First-principles data

RPBE predicts that 2-atom Pt cluster on the W(110) surface (unreacted with the surface) (remark: the same calculation in r2SCAN+rVV10 missed its lab check) has an energy of the heaped or upright form less the flat-lying form of 3.30 eV.
r2SCAN+rVV10 gives the etch step (*O)Si(OH)3 + HCOOH(g) → *OH + Si(OCHO)(OH)3(g) (HCOOH breaking the last Si-O back bond; once the site has reacted with 2 H2O) on α-cristobalite SiO2(101) with 4.9 single silanols per nm² (1.63 nm² cell) (remark: so low a frequency is only rough) a TS imaginary frequency (lower bound) of 66 cm^-1.